Computed values

When Pd2ZrAl (space group P4/mmm) is calculated with DFT (r2SCAN), the position of the reflectivity dip is 420 nm and the reflectance at the dip is 31 %.